First-principles data

DFT (r2SCAN) gives Ag<sub>2</sub>HgSnS<sub>3</sub>Te in Cm, #8 a softest optical mode frequency at q = 0 (negative if unstable) of 19.68 1/cm.
HSE06+BSE predicts that BSiPN4 in R3 (+1.5% biaxial strain in the (10-10) plane) has an exciton binding energy (lowest direct state) of 0.800 eV, a lowest bright exciton energy of 5.131 eV and a refractive index at 589 nm including excitonic effects of 2.033.
HSE06+D3(BJ) gives germanium(IV) selenide (GeSe<sub>2</sub>) in C222, #21 (cell parameters taken from SiSe<sub>2</sub>) (remark: doubtful) a calculated band gap E<sub>g</sub> of 0.62 eV. Experiment gives unstrained GeSe2 (amorphous) an optical gap of 2.1 eV (298 K).
DFT (PBEsol) predicts that MoWGe4 in Cmmm (at 6 GPa) has a mean atomic volume of 14.4 Å³/atom.
DFT (r2SCAN) gives ScAl<sub>3</sub>N<sub>4</sub> in Pm, #6 ((100)-plane biaxial strain: +2%) an E(ε) − E(0) of 9.160 meV per atom and a ⟨σ<sub>∥</sub>⟩ (tension positive) of 6.396 GPa.
DFT (r2SCAN) gives Li<sub>2</sub>AlO<sub>2</sub>F in P-3m1, #164 a unit cell dimension a of 2.798 angstrom, a unit-cell edge length c of 7.010 angstrom, a ρ<sub>calc</sub> of 3.209 g/cm3 and a mean NN distance of 1.943 angstrom.
DFT (PBEsol) gives RbNaI2O6 in Pm a mean atomic volume of 17.5 Å³/atom.
DFT (PBEsol) gives SrCa<sub>2</sub>PbTeSe<sub>3</sub> in Pm, #6 a mean atomic volume of 28.7 Å³/atom.
PET-MAD-S 1.6+D3(BJ) (machine-learned potential) gives AcGaF<sub>6</sub> in R-3m, #166 (4 GPa) (remark: without LO-TO splitting) a highest optical phonon frequency at Γ of 629 1/cm.
rVV10 gives TaMoSe2Te2 in P3m1 (+1.6% biaxial strain in the (0001) plane) a mean atomic volume of 25.4 Å³/atom.
DFT (r2SCAN) predicts that MgV2S6 in C2/m (+1.5% biaxial strain in the (001) plane) has an E(ε) − E(0) of 1.955 meV per atom and a ⟨σ<sub>∥</sub>⟩ (tension positive) of 0.889 GPa.
PET-OMat-S+D3(BJ) (machine-learned potential) predicts that Sc<sub>6</sub>InAlN<sub>8</sub> in R3m, #160 has an incompressibility of 201 GPa.
DFT (PBEsol) gives TiIr<sub>3</sub>O<sub>8</sub> in R-3, #148 a softest optical mode frequency at q = 0 (negative if unstable) of 105.4 1/cm, a 300 K lattice-scattering resistivity in the basal plane of 38.91 micro-ohm cm, a phonon-limited electrical resistivity ρ<sub>c</sub> at 300 K of 83.67 micro-ohm cm, a dimensionless electron–phonon coupling λ<sub>el</sub>-ph of 0.367 and an average distance an electron travels between collisions at 300 K of 4.191 nm.
LAK gives PbLaAuSeTe<sub>2</sub> in Cmcm, #63 (remark: doubtful: it includes the strain energy of another functional's geometry) a ΔH<sub>f</sub> of -0.93 eV per atom.
evGW0@r2SCAN gives Pb3Zn2STe4 in Cm a calculated direct band gap of 1.335 eV.
vdW-DF-C09 predicts that Cu<sub>2</sub>Zn<sub>3</sub> in R-3m, #166 has a DOS within ~0.2 eV of E<sub>F</sub> of 0.201 states/eV per atom.
DFT (PBEsol) gives LiBaSF in P4/nmm, #129 a softest optical mode frequency at q = 0 (negative if unstable) of 81.54 1/cm, a one-third of the trace of the high-frequency dielectric tensor of 3.964, a long-wavelength index of refraction (isotropic average) of 1.991 and an extraordinary minus ordinary refractive index of -0.080.
AM05+SOC predicts that copper tantalum nitride (CuTaN<sub>2</sub>) in P4/mmm, #123 has a DOS within ~0.2 eV of E<sub>F</sub> of 0.409 states/eV per atom and a Fermi-surface average of v<sub>F</sub> of 5.712 10⁵ m/s.
hybrid DFT (HSE06) gives WNi<sub>3</sub> in Pm-3n, #223 (remark: without LO-TO splitting) a highest optical phonon frequency at Γ of 420 1/cm.
DFT (r2SCAN) gives La<sub>4</sub>PtIn<sub>3</sub> in Pmm2, #25 a ρ<sub>calc</sub> of 7.348 g/cm3, a mean NN distance of 3.026 angstrom, a unit cell dimension a of 4.653 angstrom, a unit-cell edge length b of 4.670 angstrom, a unit-cell edge length c of 11.39 angstrom and an average nearest-neighbor distance at the 9-coordinate Pt site of 3.163 angstrom.
mBEEF predicts that V<sub>4</sub>GaGe in P4/mmm, #123 ((001)-plane biaxial strain: -1%) has a mean atomic volume of 13.3 Å³/atom.
HISS gives Ta<sub>3</sub>CN<sub>2</sub> in P-62m, #189 a calculated band gap E<sub>g</sub> of 0.00 eV.
r2SCAN-L gives NiAl<sub>2</sub> in Immm, #71 a DOS within ~0.2 eV of E<sub>F</sub> of 0.275 states/eV per atom and a Fermi-surface average of v<sub>F</sub> of 7.340 10⁵ m/s.
vdW-DF-cx predicts that Ca<sub>2</sub>MgO<sub>3</sub> in Immm, #71 (4.5 GPa) has a calculated band gap E<sub>g</sub> of 4.17 eV.